C13H9NOS in P21 / r²SCAN+rVV10 / first-neighbor distance r(C–H) 1.08 Å / first-neighbor distance r(C–O) 1.23 Å / first-neighbor distance r(C–N) 1.33 Å / shortest C–C distance 1.38 Å / first-neighbor distance r(C–S) 1.74 Å
tetragonal YAgMgF6 in P42nm, No. 102 / DFT-r2SCAN / first-neighbor distance r(Mg–F) 1.98 Å / first-neighbor distance r(Y–F) 2.17 Å / first-neighbor distance r(Ag–F) 2.36 Å
tetragonal W2Rh3Zn in P4/mmm, No. 123 / DFT-r2SCAN / first-neighbor distance r(Rh–Zn) 2.63 Å / first-neighbor distance r(W–Rh) 2.68 Å
Fe2CoAl in F-43m / DFT-r2SCAN / first-neighbor distance r(Fe–Al) 2.47 Å / first-neighbor distance r(Fe–Co) 2.47 Å
monoclinic Cd2As3At in C2/c, No. 15 / r²SCAN+rVV10 / shortest As–As distance 2.42 Å / first-neighbor distance r(Cd–As) 2.66 Å / first-neighbor distance r(Cd–At) 3.07 Å
orthorhombic BaRhIn4 in Pmma, No. 51 / DFT-r2SCAN / first-neighbor distance r(Rh–In) 2.60 Å / first-neighbor distance r(Ba–Rh) 3.41 Å
Ga4Al in P4/mmm / DFT-r2SCAN / shortest Ga–Ga distance 2.60 Å / first-neighbor distance r(Ga–Al) 2.72 Å
orthorhombic Yb3SiO in Pnma, No. 62 / DFT-r2SCAN / first-neighbor distance r(Yb–O) 2.35 Å / first-neighbor distance r(Yb–Si) 2.94 Å
triclinic Ag2SnAsS4 in P1, No. 1 / DFT-r2SCAN / first-neighbor distance r(As–S) 2.29 Å / first-neighbor distance r(Sn–S) 2.53 Å / first-neighbor distance r(Ag–S) 2.54 Å
hexagonal Ca6PtP2 in P-62m, No. 189 / r²SCAN+rVV10 / first-neighbor distance r(Ca–P) 2.90 Å / first-neighbor distance r(Ca–Pt) 2.97 Å
tetragonal NiRh2InB in P4/mmm, No. 123 / DFT-r2SCAN / first-neighbor distance r(Ni–B) 1.94 Å / first-neighbor distance r(Rh–B) 2.05 Å / first-neighbor distance r(Rh–In) 2.83 Å
orthorhombic TaW5Mo6 in Immm, No. 71 / DFT-r2SCAN / first-neighbor distance r(W–Mo) 2.72 Å / first-neighbor distance r(Ta–Mo) 2.75 Å